First-principles data

compound; space group; case; theory; remark; result
CdHg3S4; I-42m; -; DFT-PBEsol; -; "lowest zone-center optical phonon frequency (negative if imaginary) 26.83 cm-1; average lattice thermal conductivity at 300 K 1.206 W m-1 K-1; basal-plane (⊥ c) lattice thermal conductivity at T = 300 K 1.241 W m-1 K-1; c-axis component of the lattice thermal conductivity tensor at 300 K 1.135 W m-1 K-1; lattice thermal conductivity (κ_xx + κ_yy + κ_zz)/3 at 300 K with one isotope per element 1.212 W m-1 K-1"
CuSn4; Ccce; -; hybrid DFT (HSE06); -; ΔE_f 0.1 eV per atom
Al5P3As2; Imm2; -; DFT-PBEsol; -; ΔE_f -0.5 eV per atom
LaSbO4; C2/c; -; DFT (r2SCAN); -; "crystallographic density D_x 6.434 g/cc; ⟨d_NN⟩ 2.025 angstrom; unit cell dimension a 7.200 angstrom; b-axis lattice constant 11.35 angstrom; c-axis length 5.106 angstrom; angle between the a and c axes of the conventional cell 126.6 °"
Y2Ni2Te; P-6m2; -; r²SCAN+rVV10; -; density of states within about 0.2 eV of the Fermi energy 1.094 states/eV per atom
Hf2N2S; I4/mmm; -; SG4; -; "directionally averaged hole effective mass (harmonic mean) 0.663 mₑ; arithmetic mean of the Voigt and Reuss shear moduli 29.98 GPa; E_VRH 83.87 GPa; elastic tensor component C11 174.9 GPa; elastic tensor component C12 112.2 GPa"
SrMgZn2; Amm2; -; DFT-PBEsol; -; "Hill-averaged Poisson ratio 0.309; aggregate compressional wave velocity V_P 3.510 km s⁻¹; speed of sound (shear waves, polycrystal) 1.845 km s⁻¹; θ_D from the mean sound velocity 212.6 K"
Ti2WIn; P4/mmm; uniaxial ε_[110] = +3%, ε_⊥ = 0; hybrid DFT (HSE06); without LO-TO splitting; highest-frequency Γ mode without LO–TO splitting 304 cm-1